First-principles data

| compound | space group | case | functional | largest spin moment on one atom [μB] |
|---|---|---|---|---|
| Mg5MnS6 | C2/m | Bi_Mn, 1 of 4 replaced | r2SCAN+rVV10 | 4.511 |